Calculated properties

1. β-Si3N4(0001) surface with 6.0 NH2 and 6.0 NH groups per nm², Co atom (in C2CoNO3; bonded to N and 2 C, and to N of the surface) of the adsorbed product of the step Co(CO)3(NO) → Co(CO)2(NO)* + CO, coverage 0.67 per nm²: r2SCAN+rVV10 (remark: the product may have lower forms) Co–N bond length 1.63 Å, shortest Co–C bond length 1.75 Å, largest bonded Co–C distance 1.76 Å, bond length between adsorbate Co and surface N 2.06 Å, z − z(top heavy atom of the adsorbate-free surface) 1.9 Å